Computed values

Task: estimate the transition-state theory on optB88-vdW//r2SCAN+rVV10 result for trimethylgallium adsorbed on a full inhibitor layer of aniline (bound by aniline + OH* → C6H6N* + H2O; 4.2 per nm²) on amorphous HfO2 with 6.7 OH per nm² (1.19 nm² cell, gas at 10 Pa) (remark: not checked against measurements; one patch of a glass that a learned potential made; with estimated vibrations).
Answer: log10(equilibrium coverage) of the molecularly adsorbed species at 250 °C, as a fraction of sites and with reactions neglected -6.7